formula  space group  case  theory  remark  result
wurtzite GaN  P63mc  F on N's site next to Li on Ga's site, charge 0, Cs symmetry, local vibrational mode: the highest of 6, mostly of atoms other than the defect's Li and F  HSE06 at r2SCAN's lattice  may lie within the host's longitudinal optical band  harmonic wavenumber for a supercell of 72 lattice sites with single-k-point sampling 771 cm⁻¹
amorphous SiO2 with a surface OH density of 4.1 nm⁻²  -  band of the antisymmetric C-H stretch of CH3 bonded to O (2 modes per cell) at the reacting site after the step O-H* + SiMe3(OMe) → O-SiMe2(OMe)* + CH4, in-plane cell area of 1.5 nm²  PBEsol  such values missed their lab check in r2SCAN+rVV10; one small patch, and a learned potential made the glass; the product may have lower forms  intensity-weighted band center in the harmonic approximation 3029 cm⁻¹
β-Si3N4(0001) with 6.0 NH2 and 6.0 NH per nm²  -  band of the N-H stretch of hydrogen-bonded NH2 bonded to Hf and Si (the lower in wavenumber of 2 such; one mode per cell) at the reacting site after the step N-HfCl3* + NH3 → N-HfCl2(NH2)* + HCl (earlier: HfCl4 binds at N-H and loses Cl as HCl), 1.5 nm² cell  rev-vdW-DF2  such values missed their lab check in r2SCAN+rVV10; the product may have lower forms  harmonic normal-mode frequency 3079 cm⁻¹
adsorbate-free Ru(0001)  -  band of the symmetric C-H stretch of CH2 bonded to N and Ru (mixed with the symmetric C-H stretch of CH3 bonded to N; one mode per cell) at the reacting site after the step NMe2* → MeN=CH2* + H* (earlier: NMe2 is adsorbed alone), in-plane cell area of 1.0 nm²  r2SCAN+rVV10  such values missed their lab check in r2SCAN+rVV10; the product may have lower forms  harmonic normal-mode frequency 2936 cm⁻¹; band position with Morse anharmonic correction 2796 cm⁻¹; harmonic wavenumber ν̃ of the deuterated analogue (D instead of H) 2123 cm⁻¹
alpha-aluminum(III) oxide  R-3c  carbon replacing aluminum paired with lanthanum replacing aluminum, charge -1, C1 symmetry, local vibrational mode: the 2nd highest of 2, an asymmetric O-C-O stretch  PBEsol at r2SCAN's lattice  its lab check passed, but had no case like this  mode frequency (harmonic) 1019 cm⁻¹
ferroelectric orthorhombic hafnium(IV) oxide  -  carbon replacing oxygen paired with tantalum replacing hafnium, charge +3, at a 3-fold site of O, C1 symmetry, local vibrational mode: the only one  PBEsol at r2SCAN's lattice  its lab check passed, but had no case like this  mode frequency (harmonic) 958 cm⁻¹
Si(100)-(2×1) surface made up of H–Si–Si–NH2 dimers with all NH2 groups on one side of the row  -  band of the Si-N stretch of NH2 bonded to Si (4 modes per cell) at the reacting site before the step N-H* + MoO2Cl2 → N-MoO2Cl* + HCl, in-plane cell area of 1.2 nm²  PBEsol  -  intensity-weighted band center in the harmonic approximation 800 cm⁻¹